crystal & case & functional & remark & result \\
\hline
thallium(0001)/scheelite-type calcium tungstate (112) interface & - & r2SCAN+rVV10 & - & spacing 2.05 Å \\
zinc telluride (110)/silver aluminum telluride (110) stack, coincidence cell 2 & - & r2SCAN+rVV10 with HSE06 band edges & this method missed its lab check & valence offset (film less substrate) -0.08 eV; conduction offset (film less substrate) -0.01 eV \\
amorphous Lu0.7Hf0.3O1.65 in contact with gallium nitride & - & r2SCAN with hybrid band edges & a learned potential made the glass; this method failed a lab check: barrier for electrons & electron barrier 1.396 eV \\
ruthenium dioxide (110)/aluminum niobate (110) & - & r2SCAN+rVV10 & this method failed a lab check: work of separation & work of separation 1.22 J/m² \\
bilayer HfTe2 & - & r2SCAN+rVV10 & this method failed a lab check: work of separation & work of separation 0.309 J/m² \\
hexagonal silicon nitride (10-10)/barium triselenide (101) stack & - & r2SCAN+rVV10 with HSE06 band edges & - & valence offset (film less substrate) -1.11 eV; conduction offset (film less substrate) 2.83 eV \\
tungsten diselenide monolayer/tantalum nitride (110) interface & - & r2SCAN+rVV10 with HSE06 band edges & this method failed a lab check: a barrier's change between two contacts, against spectra & electron barrier 0.544 eV; hole barrier 1.205 eV \\
Fm-3m HfN(100) on Pbca HfO2(010) & - & r2SCAN+rVV10 & this method failed a lab check: work of separation & work of separation 2.28 J/m² \\
VPd2/silicon(110) interface & - & DFT-r2SCAN & - & interface energy -0.82 J/m² \\
AuZn(100) on top of barium hexafluorosilicate (10-10) & - & r2SCAN+rVV10 with HSE06 band edges & this method failed a lab check: a barrier's change between two metals on one substrate & electron barrier 3.61 eV; hole barrier 6.71 eV \\
Pt substituting for Ni at the NiSi(212)/Si(001) interface & 0.56×10¹⁴/cm² & DFT-r2SCAN & the contact is strongly strained; an idealized interface; this method failed its lab check & segregation energy (from the interior of NiSi) -0.23 eV \\
F-43m AgI(100) on P-4m2 InGaSb2(001) [zincblende (100)], fit 4 & - & DFT-HSE06 & not checked against measurements & valence offset (film less substrate) -0.82 eV; conduction offset (film less substrate) 1.34 eV \\
Ru2B3/aluminum arsenide (110) interface & - & r2SCAN with HSE06 band edges & this method failed its lab check & electron barrier 0.66 eV; hole barrier 1.33 eV \\
CoSi2(001)/Si(001) interface containing a half-occupied Co plane, with Mo substituted for Co & 1.69×10¹⁴/cm² & DFT-HSE06 & another sort of site lies lower; a lone dopant may differ; an idealized interface; the same calculation in r2SCAN failed its lab check & shift of the electron barrier (doped less clean) -0.20 eV \\
amorphous Ta0.6La0.4O2.1 in contact with gallium nitride & - & DFT-r2SCAN & a learned potential made the glass & insulator density 6.971 g/cm³; insulator's optical permittivity 3.985 \\
bilayer with phosphorene on top of zirconium nitride iodide & - & r2SCAN+rVV10 with HSE06 band edges & this method failed a lab check: barrier for holes & hole barrier from the lower sheet into the upper -0.018 eV \\